Computed values

compound  space group  system  theory  remark  result  measured
Ga2IrNi2PtTi2  Pm  -  DFT (r2SCAN)  -  V/N 13.7 Å³/atom  -
Ba2InLaS5  Cmc21  -  r2SCAN+rVV10  -  one-dimensional r.m.s. amplitude of vibration of barium atoms at 298 K 0.104 Å; one-dimensional r.m.s. amplitude of vibration of lanthanum atoms at 298 K 0.097 Å; one-dimensional r.m.s. amplitude of vibration of indium atoms at 298 K 0.126 Å; one-dimensional r.m.s. amplitude of vibration of sulfur atoms at 298 K 0.106 Å  -
Co3Ir  Pmm2  -  r2SCAN+SOC  -  Ir orbital moment for magnetization along the b axis 0.048 Bohr magnetons; Ir orbital moment for magnetization along the c axis 0.062 Bohr magnetons  -
1L-bismuth selenide/1L-platinum diselenide  -  -  r2SCAN+rVV10  -  dipole-induced potential step at the interface 0.041 eV  -
NbTa8  I4/mmm  -  DFT (r2SCAN)  -  hyperbolic spectral bandwidth Δ(ħω) 0.00 eV  -
Ag2SnTeS2  Imm2  Sb on Sn's site  DD-RSH-CAM  -  charge-state transition level (1+/0) referenced to the VBM 0.72 eV; charge-state transition level (1+/0) under the CBM 0.51 eV; charge-state transition level (0/1−) referenced to the VBM 1.21 eV; charge-state transition level (0/1−) under the CBM 0.02 eV  -
AuO2Sc  P63/mmc  -  DFT (r2SCAN)  -  principal EFG component V_zz at the Au site -28.0 ×10²¹ V/m²; EFG asymmetry (Au) 0.00; Au NQCC (absolute value) 370 MHz; highest NQR transition frequency for Au 185 MHz  -
delafossite copper scandium oxide  R-3m  Cu on the Sc site  r2SCAN with HSE06 band edges  -  charge-state transition level (1−/2−) referenced to the VBM 2.08 eV; charge-state transition level (1−/2−) under the CBM 1.52 eV  -
Sc6RhSn2  P-62m  -  DFT (r2SCAN)  -  Curie temperature 246 K  -
kosnarite (potassium zirconium phosphate)  -  at 300 K  DFT (r2SCAN)  -  median mean free path of heat carriers 1.9 nm; thermal-conductivity-weighted median phonon lifetime 0.90 ps  -
PbRaSn  P3m1  -  DFT (r2SCAN)  -  density of states at the Fermi energy including spin-orbit interaction 0.007 per eV per atom  -
chalcopyrite silver gallium sulfide  I-42d  interstitial Ga, in the growth that favours it most  r2SCAN with HSE06 band edges  further charges may be stable  E_form at the VBM (q = +3) -0.47 eV; E_form at the VBM (q = +2) 0.63 eV  -
CaMo2O8Y  I-4  at 300 K  r2SCAN+U  -  lattice thermal conductivity (k_L) 3.0 W/(m·K); lattice contribution to thermal conductivity in the isotopically pure limit 3.0 W/(m·K); κ_L at 100 nm grain size 2.5 W/(m·K); thermal diffusivity due to phonons 1.2 mm²/s; isochoric volumetric heat capacity 2.49 MJ/(m³ K); heat-capacity-weighted anharmonic phonon linewidth as a percentage of frequency 3.1  -
FeGaTi  P-62m  -  r2SCAN+SOC  -  MAE per unit volume 0.46 MJ/m³; magnetocrystalline anisotropy (MCA) 0.12 meV per magnetic atom  -
B3IrRh3  R-3  -  DFT (r2SCAN)  -  EFG asymmetry (B) 0.53  -
Al3CaPt2  P6/mmm  -  DFT (r2SCAN)  -  principal EFG component V_zz at the Pt site 10.4 ×10²¹ V/m²; EFG asymmetry (Pt) 0.84  -
IrSbSe  Pca21  -  DFT (r2SCAN)  -  principal EFG component V_zz at the Ir site -6.95 ×10²¹ V/m²; EFG asymmetry (Ir) 0.18; Ir NQCC (absolute value) 137 MHz; highest NQR transition frequency for Ir 69.0 MHz  -
lead titanate  C2/c  substitutional Al on the Ti site, site 4e at 0 0.43 0.25, in the growth that favours it most  r2SCAN with HSE06 band edges  further charges may be stable  midgap formation energy 0.22 eV  -
CoIrZr2  Amm2  -  r2SCAN+SOC  -  MAE per unit volume 1.56 MJ/m³; magnetocrystalline anisotropy (MCA) 0.68 meV per magnetic atom  -
Sb2ScY3  Immm  -  DFT (r2SCAN)  -  Curie-Weiss temperature θ_CW 449 K  -
IrPtZr6  I4/mmm  -  DFT (r2SCAN)  -  principal EFG component V_zz at the Ir site -20.0 ×10²¹ V/m²; EFG asymmetry (Ir) 0.00; Ir NQCC (absolute value) 394 MHz; highest NQR transition frequency for Ir 197 MHz; principal EFG component V_zz at the Pt site -18.2 ×10²¹ V/m²; EFG asymmetry (Pt) 0.00  -
tetragonal barium titanate  P4mm  on the r2SCAN structure  G₀W₀@r2SCAN, plus r2SCAN's shift by spin-orbit coupling  -  computed smallest direct band-gap energy E_g,dir 3.81 eV  smallest direct gap = 3.05 eV (298 K, optical absorption)
sulvanite Cu3NbS4  P-43m  on the r2SCAN structure  G₀W₀@PBE  -  computed band gap E_g 2.80 eV  -
CoLa3Sb  Pm-3m  -  r2SCAN+rVV10  -  principal EFG component V_zz at the La site 10.1 ×10²¹ V/m²; EFG asymmetry (La) 0.00; La NQCC (absolute value) 50.3 MHz; highest NQR transition frequency for La 10.8 MHz; principal EFG component V_zz at the Co site 0.00 ×10²¹ V/m²; principal EFG component V_zz at the Sb site 0.00 ×10²¹ V/m²  -